| formula | symmetry | theory | remark | result |
|---|---|---|---|---|
| Ga₂GeS | I4̄2d | DFT (r2SCAN) | - | elastic constant C33 105.4 GPa; elastic constant C44 48.35 GPa; Poisson's ratio (Hill average) 0.261; longitudinal speed of sound in a polycrystal 5.082 km/s; transverse speed of sound in a polycrystal 2.889 km/s; elastic Debye temperature 340.2 K |
| PdRb₂Br₄Cl₂ | I4/mmm | DFT-PBEsol | - | elastic constant C33 21.58 GPa; elastic constant C44 8.86 GPa; Poisson's ratio (Hill average) 0.283; longitudinal speed of sound in a polycrystal 2.384 km/s; transverse speed of sound in a polycrystal 1.311 km/s; elastic Debye temperature 141.3 K |
| intermetallic Ru₄Rh₃ | P6₃/m | DFT-PBEsol | - | elastic constant C33 651.8 GPa; elastic constant C44 131.0 GPa; Poisson's ratio (Hill average) 0.279; longitudinal speed of sound in a polycrystal 6.601 km/s; transverse speed of sound in a polycrystal 3.656 km/s; elastic Debye temperature 510.5 K |
| silver gold vanadium sulfide (Ag₂AuVS₄) | I4̄2m | DFT-PBEsol | - | elastic constant C33 85.79 GPa; elastic constant C44 8.27 GPa; Poisson's ratio (Hill average) 0.446; longitudinal speed of sound in a polycrystal 3.868 km/s; transverse speed of sound in a polycrystal 1.213 km/s; elastic Debye temperature 149.0 K |
| Rb₂TeCl₄I₂ | I4/m | DFT-PBEsol | - | elastic constant C33 16.18 GPa; elastic constant C44 5.37 GPa; highest zone-centre vibration of the computed cell 259.6 cm⁻¹; Poisson's ratio (Hill average) 0.297; longitudinal speed of sound in a polycrystal 2.064 km/s; transverse speed of sound in a polycrystal 1.109 km/s |
| C40 TaGe₂ | P6₄22 | hybrid DFT (HSE06) | - | elastic constant C33 442.8 GPa; elastic constant C44 115.8 GPa; Poisson's ratio (Hill average) 0.208; longitudinal speed of sound in a polycrystal 5.423 km/s; transverse speed of sound in a polycrystal 3.292 km/s; elastic Debye temperature 430.1 K |
| niobium molybdenum nitride (NbMo₃N₄) | P3m1 | DFT-PBEsol | - | elastic constant C33 789.4 GPa; elastic constant C44 243.8 GPa; Poisson's ratio (Hill average) 0.242 |
| intermetallic Pt₄Cu₃Al | C2/m | DFT-PBEsol | doubtful: it relaxed to a cell whose proportions differ from the given one's by over 8% | elastic constant C33 238.3 GPa; elastic constant C44 109.5 GPa; Poisson's ratio (Hill average) 0.353; longitudinal speed of sound in a polycrystal 4.548 km/s; transverse speed of sound in a polycrystal 2.169 km/s; elastic Debye temperature 305.7 K |
| ScAl5N6 | P31m | DFT-PBEsol | - | elastic constant C33 274.4 GPa; elastic constant C44 101.9 GPa; Poisson's ratio (Hill average) 0.283; longitudinal speed of sound in a polycrystal 9.766 km/s; transverse speed of sound in a polycrystal 5.370 km/s; elastic Debye temperature 801.4 K |
| Ir2CuO6 | P42/mnm | DFT-PBEsol | - | elastic constant C33 471.8 GPa; elastic constant C44 90.35 GPa; Poisson's ratio (Hill average) 0.371 |
| iridium palladium nickel silicide (IrPdNi₂Si₂) | P4mm | DFT-PBEsol | - | elastic constant C33 398.0 GPa; elastic constant C44 87.65 GPa; Poisson's ratio (Hill average) 0.355; longitudinal speed of sound in a polycrystal 5.651 km/s; transverse speed of sound in a polycrystal 2.678 km/s; elastic Debye temperature 389.3 K |
| intermetallic Hf₃Zr₃FeBi₂ | P6̄2m | DFT-PBEsol | - | elastic constant C33 178.2 GPa; elastic constant C44 81.24 GPa; Poisson's ratio (Hill average) 0.273 |
| strontium gold copper silicide (SrAuCuSi₂) | I4̄m2 | DFT-PBEsol | - | elastic constant C33 174.1 GPa; elastic constant C44 62.29 GPa; Poisson's ratio (Hill average) 0.273; longitudinal speed of sound in a polycrystal 4.740 km/s; transverse speed of sound in a polycrystal 2.650 km/s; elastic Debye temperature 334.4 K |
| potassium hafnium hydride (K₂HfH₆) | P6̄2m | DFT (r2SCAN) | - | elastic constant C33 128.3 GPa; elastic constant C44 20.60 GPa; Poisson's ratio (Hill average) 0.233; longitudinal speed of sound in a polycrystal 4.434 km/s; transverse speed of sound in a polycrystal 2.616 km/s; elastic Debye temperature 372.2 K |
| CuAu I | - | DFT (r2SCAN) | - | elastic constant C33 167.7 GPa; elastic constant C44 66.71 GPa; Poisson's ratio (Hill average) 0.400; longitudinal speed of sound in a polycrystal 3.690 km/s; transverse speed of sound in a polycrystal 1.504 km/s; elastic Debye temperature 207.6 K |
| Sc2Rh4Ag2B | I4/mmm | HISS | - | elastic constant C33 249.3 GPa; elastic constant C44 63.90 GPa; Poisson's ratio (Hill average) 0.331; longitudinal speed of sound in a polycrystal 5.290 km/s; transverse speed of sound in a polycrystal 2.660 km/s; elastic Debye temperature 362.2 K |
| HfTa2NbN4 | P3m1 | DFT-PBEsol | - | elastic constant C33 653.3 GPa; elastic constant C44 185.8 GPa; Poisson's ratio (Hill average) 0.244; longitudinal speed of sound in a polycrystal 6.728 km/s; transverse speed of sound in a polycrystal 3.914 km/s; elastic Debye temperature 587.6 K |
| Ta3PdPt2 | P4/mmm | DFT-PBEsol | - | elastic constant C33 423.1 GPa; elastic constant C44 154.8 GPa; Poisson's ratio (Hill average) 0.303; longitudinal speed of sound in a polycrystal 4.766 km/s; transverse speed of sound in a polycrystal 2.535 km/s; elastic Debye temperature 335.8 K |
| intermetallic MoNi₉Al₂ | P4/mmm | DFT-PBEsol | - | elastic constant C33 296.1 GPa; elastic constant C44 149.1 GPa; Poisson's ratio (Hill average) 0.292 |
| GeRhTe₃ | R3̄ | rVV10 | doubtful: it relaxed to a cell whose proportions differ from the given one's by over 8% | elastic constant C33 30.49 GPa; elastic constant C44 10.11 GPa; Poisson's ratio (Hill average) 0.309 |
| potassium lithium mercury fluoride (KLiHgF₆) | P312 | vdW-DF-cx | - | elastic constant C33 26.78 GPa; elastic constant C44 13.15 GPa; Poisson's ratio (Hill average) 0.348; longitudinal speed of sound in a polycrystal 2.966 km/s; transverse speed of sound in a polycrystal 1.430 km/s; elastic Debye temperature 187.1 K |
| rubidium copper antimonide (Rb₅CuSb₂) | R3̄m | DFT (r2SCAN) | - | elastic constant C33 40.65 GPa; elastic constant C44 1.92 GPa; Poisson's ratio (Hill average) 0.352; longitudinal speed of sound in a polycrystal 2.421 km/s; transverse speed of sound in a polycrystal 1.156 km/s; elastic Debye temperature 113.1 K |
| Nb₂Zr₂CN₃ | R3m | DFT-PBEsol | - | elastic constant C33 467.5 GPa; elastic constant C44 213.6 GPa; Poisson's ratio (Hill average) 0.252; longitudinal speed of sound in a polycrystal 8.176 km/s; transverse speed of sound in a polycrystal 4.708 km/s; elastic Debye temperature 693.8 K |
| lithium lutetium sulfide (LiLuS₂) | I4₁/amd | DFT (r2SCAN) | - | elastic constant C33 82.78 GPa; elastic constant C44 39.58 GPa; Poisson's ratio (Hill average) 0.213; longitudinal speed of sound in a polycrystal 4.857 km/s; transverse speed of sound in a polycrystal 2.933 km/s; elastic Debye temperature 358.8 K |
| Cr4Ru | I4/m | DFT-PBEsol | - | elastic constant C33 469.9 GPa; elastic constant C44 116.5 GPa; Poisson's ratio (Hill average) 0.319; longitudinal speed of sound in a polycrystal 7.159 km/s; transverse speed of sound in a polycrystal 3.689 km/s; elastic Debye temperature 542.5 K |
| zirconium nickel copper silicide (ZrNiCuSi₂) | I4̄m2 | DFT-PBEsol | - | elastic constant C33 291.0 GPa; elastic constant C44 105.3 GPa; Poisson's ratio (Hill average) 0.276; longitudinal speed of sound in a polycrystal 6.737 km/s; transverse speed of sound in a polycrystal 3.750 km/s; elastic Debye temperature 519.8 K |
| titanium palladium silicide (Ti₂PdSi₂) | P4/mbm | DFT-PBEsol | - | elastic constant C33 228.4 GPa; elastic constant C44 128.9 GPa; Poisson's ratio (Hill average) 0.246; longitudinal speed of sound in a polycrystal 7.205 km/s; transverse speed of sound in a polycrystal 4.180 km/s; elastic Debye temperature 566.5 K |
| ScCoFeGe2 | I-4m2 | DFT (r2SCAN) | - | elastic constant C33 250.0 GPa; elastic constant C44 66.45 GPa; Poisson's ratio (Hill average) 0.295; longitudinal speed of sound in a polycrystal 5.951 km/s; transverse speed of sound in a polycrystal 3.210 km/s; elastic Debye temperature 435.9 K |
| intermetallic Zr₂Au₂In | P4₂/mnm | DFT (r2SCAN) | - | elastic constant C33 221.5 GPa; elastic constant C44 67.58 GPa; Poisson's ratio (Hill average) 0.308; longitudinal speed of sound in a polycrystal 4.375 km/s; transverse speed of sound in a polycrystal 2.305 km/s; elastic Debye temperature 281.1 K |
| InV₄C₂As | P6̄m2 | DFT-PBEsol | - | elastic constant C33 319.3 GPa; elastic constant C44 141.1 GPa; Poisson's ratio (Hill average) 0.239; longitudinal speed of sound in a polycrystal 7.018 km/s; transverse speed of sound in a polycrystal 4.109 km/s; elastic Debye temperature 588.5 K |
| intermetallic Ba₂SrIn | P4/mmm | hybrid DFT (HSE06) | - | elastic constant C33 16.68 GPa; elastic constant C44 11.50 GPa; Poisson's ratio (Hill average) 0.225 |
| intermetallic TiTa₅Ni₂ | P4̄m2 | DFT-PBEsol | - | elastic constant C33 395.6 GPa; elastic constant C44 76.06 GPa; highest zone-centre vibration of the computed cell 350.8 cm⁻¹; Poisson's ratio (Hill average) 0.291; longitudinal speed of sound in a polycrystal 4.919 km/s; transverse speed of sound in a polycrystal 2.670 km/s |